{"formula": "WTi3Si4", "sg": "Pmm2", "xc": "PET-MAD-S 1.6 (machine-learned potential)", "formation enthalpy [eV per atom]": -0.4}
{"formula": "Ti4TaC5", "sg": "R-3m", "xc": "PET-OMat-S (machine-learned potential)", "formation enthalpy [eV per atom]": -0.9}
{"formula": "EuSn3", "sg": "P4/mmm, tetragonal", "xc": "PET-OMat-S (machine-learned potential)", "formation enthalpy [eV per atom]": -0.5, "measured": "EuSn3 (AuCu3 type, Pm-3m): formation enthalpy -50.48 kcal/mol"}
{"formula": "Al2As2GaP", "sg": "P3m1, trigonal", "xc": "r2SCAN+D4", "formation enthalpy [eV per atom]": -0.6}
{"formula": "S8Sn3Ti", "sg": "R-3m, rhombohedral", "xc": "SevenNet-l3i5 (machine-learned potential)", "formation enthalpy [eV per atom]": -0.6}
{"formula": "BaErFe4O7", "sg": "P1, triclinic", "xc": "PBE+U", "formation enthalpy [eV per atom]": -2.3}
{"formula": "GeO8Si3", "sg": "P-4m2, tetragonal", "xc": "r²SCAN", "formation enthalpy [eV per atom]": -2.6}
{"formula": "BiI6K2Li", "sg": "Fm-3m, cubic", "xc": "PBEsol", "formation enthalpy [eV per atom]": -1.1}
{"formula": "As3CrMn2", "sg": "Pm, monoclinic", "xc": "PBE", "formation enthalpy [eV per atom]": -0.2}
{"formula": "Cr3N4Ti", "sg": "Pm-3m, cubic", "xc": "PET-OMat-S (machine-learned potential)", "remark": "not the ground state", "formation enthalpy [eV per atom]": -0.8}
{"formula": "NaPd2O3", "sg": "R-3m", "xc": "PBEsol", "formation enthalpy [eV per atom]": -0.8}
{"formula": "Pt2Si", "sg": "P63/mmc", "xc": "PBEsol", "remark": "doubtful: it relaxed to a cell whose proportions differ from the given one's by over 8%", "formation enthalpy [eV per atom]": -0.5, "measured": "Pt2Si (I4/mmm): formation enthalpy -213 kJ/mol (298 K)"}
{"formula": "Li2O6TiW", "sg": "P4/mmm, tetragonal", "xc": "PBEsol", "formation enthalpy [eV per atom]": -2.4}
{"formula": "Ga3Pb2S2", "sg": "R-3m", "xc": "PBE", "remark": "doubtful: it includes the strain energy of another functional's geometry", "formation enthalpy [eV per atom]": 0.1}
{"formula": "ZnPbPAs", "sg": "I212121", "xc": "PBE+D3(BJ)", "remark": "doubtful: it includes the strain energy of another functional's geometry", "formation enthalpy [eV per atom]": 0.0}
{"formula": "AuInSe2", "sg": "P3m1", "xc": "PET-MAD-S 1.6 (machine-learned potential)", "formation enthalpy [eV per atom]": -0.3}